- Rb3Tl2AgO2S (P-4m2): DFT-PBEsol atomic volume 29.4 Å³/atom
- HNZr (F-43m), (110) surface, 5.3 Å thick film: DFT-r2SCAN calculated bandgap 1.43 eV
- Mg2Pb5S5Se2 (Cm), chlorine substituting for sulfur (site 5 of 5), on 1 of 15 sublattice sites: DFT-r2SCAN lattice parameter a 7.003 Å, cell length b 4.095 Å, unit cell dimension c 24.50 Å, avg. dopant–NN distance (6 neighbors) 3.037 Å, volume change per atom 0.674 %
- S2SeTeZn4 (Pmm2): DFT-r2SCAN lattice parameter a 4.000 Å, cell length b 7.997 Å, unit cell dimension c 5.608 Å
- Co4PtNi8 (C2/m), (110) surface, 9.6 Å film: DFT-HSE06 (remark: doubtful: it includes the strain energy of another functional's geometry) surface energy σ 1.75 J/m^2
- orthorhombic calcium zirconium trioxide (Pnma), (001) surface, 8.3 Å thick film: HSE03 electron affinity 1.67 eV
- Nb2TaW8 (C2/m), (001) surface, 6.9 Å thick film: DFT-r2SCAN average nearest-neighbour interatomic distance 2.638 Å, slab thickness between the outermost nuclei 5.785 Å, shortest interatomic distance 2.569 Å
- Ba2MnSe6Ti (P-3m1), (10-10) surface, 18.0 Å thick film: DFT-HSE06 (remark: not the ground state) electron work function 4.19 eV
- Al4CuTi5 (P4/mmm), (101) surface, 11.1 Å thick film: DFT (LDA) electron work function 3.55 eV
- Ag2Cu3In (Cm): DFT-PBEsol atomic volume 14.8 Å³/atom
- Cu4MgTi (P4/mmm), neutral titanium vacancy, cell size N_atoms = 24: DFT-PBEsol (remark: doubtful) total spin magnetic moment of the cell 0.732 μB
- NaLaOsH6 (F-43m): r2SCAN+D3(BJ) calculated largest energy gap near the Fermi level 2.875 eV, calculated HOMO-LUMO gap 2.875 eV
- FGaS (Pnnm), atomically thin sheet, 4 ML: r2SCAN+D3(BJ) electron affinity 4.81 eV
- Co3Fe4 (I4/mmm): MACE-MPA-0 (machine-learned potential) formation enthalpy -0.05 eV per atom
- Cu3La4O4S4 (Fmm2): SOGGA electronic density of states near the Fermi level (within about 0.4 eV) 0.426 states/eV per atom
- Y2Ni3Cu (P63/mmc), (10-10) surface, 8.8 Å film: PET-OMat-S (machine-learned potential) surface energy σ 1.20 J/m^2
- Al2Ni2PtRu (P4mm), neutral aluminum on the nickel site (13-fold site), 24-atom supercell, referenced to the pure elements: r2SCAN+rVV10 formation energy -0.51 eV
- Mo3Ti4 (R-3m), (10-11) surface, 11.3 Å thick film: DFT-PBEsol electron work function 3.30 eV
- inverse Heusler Fe2CoSi (F-43m), (110) surface, 5.9 Å film: DFT-r2SCAN average nearest-neighbour interatomic distance 2.389 Å, slab thickness between the outermost nuclei 4.226 Å, shortest interatomic distance 2.372 Å
- As2HgK2Na2 (R-3m), (0001) surface, 9.4 Å thick film: DFT-r2SCAN IP 2.07 eV
- CdMg2Se4Zn (Cm): r2SCAN50 calculated bandgap 4.73 eV
- Ba2InO6Os (Fm-3m): DFT-HSE06 (remark: not the ground state) calculated largest energy gap near the Fermi level 2.246 eV, calculated HOMO-LUMO gap 2.246 eV, largest atomic spin magnetic moment 2.160 μB
- AlB3NP3 (Amm2): DFT-r2SCAN formation enthalpy -0.52 eV per atom
- FeCo4 (P-3m1): DFT-PBEsol electronic density of states near the Fermi level (within about 0.4 eV) 1.224 states/eV per atom, spin polarisation of the electronic states near the Fermi level -26.30 %, largest atomic spin magnetic moment 2.196 μB